Simulation summary

Within DFT (r2SCAN), Sc2Rh4Pt2B (space group I4/mmm) is found to have a cell length a of 5.690 Å, a unit-cell edge length c of 7.975 Å, a ρ of 11.61 g/cm^3, a mean nearest-neighbour distance of 2.238 Å and a smallest interatomic separation of 2.065 Å.
Within DFT (PBEsol), Ti2VSi6 (space group C222) is found to have a B_0 of 165 GPa.